Compound, Space group, Method, Result
MnFrCl3, "P63/mmc, No. 194", r²SCAN+U+rVV10, absolute value of the spin moment μ_S at the Mn site (SOC included) 4.47 μ_B
SnZn2Rh4Zr, "P4/mmm, No. 123", r²SCAN, E_form -0.71 eV atom⁻¹
MgLaRbS3, "Cmcm, No. 63", HSE06, calculated smallest valence-to-conduction band separation at the same k-point 3.98 eV; calculated electronic band gap E_g with SOC included 3.85 eV
C7H10N2, "P21/c, No. 14", HSE06, calculated E_g 4.30 eV
n = 3 Ruddlesden-Popper Mn3Ca4O10, -, HSE06, calculated E_g 2.59 eV
W2BaTeO9, "P21, No. 4", r²SCAN with spin–orbit coupling, spin-splitting energy ΔE (VB) 7 meV; conduction-electron spin splitting 36 meV; conduction band spin splitting parameter α_c 0.27 eV Å
Cs2KYbBr6, Fm-3m, r²SCAN+rVV10, cell volume per atom 38.6 Å³ per atom
Ta6VPd, I4/mmm, r²SCAN, total DOS at the Fermi energy calculated with SOC 0.75 per eV per atom
Ir2YLaGe4, "Immm, No. 71", r²SCAN, ρλ figure of merit along the worst transport axis 52.4 ×10⁻¹⁶ Ω m²
Zn3Sr2Si, "Fmmm, No. 69", r²SCAN, Sr-4d N(E_F) per eV per Sr atom 0.47; Zn-3d N(E_F) per eV per Zn atom 0.005; Si-3p N(E_F) per eV per Si atom 0.31
ZnBaOSe, "P3m1, No. 156", r²SCAN, Zn–O nearest-neighbor distance 1.89 Å; Ba–O nearest-neighbor distance 2.54 Å; Zn–Se nearest-neighbor distance 2.55 Å
MnPb2LiO6, "R3, No. 146", r²SCAN, ρλ figure of merit along the worst transport axis 108 ×10⁻¹⁶ Ω m²; spin polarization P of the electric current 20 %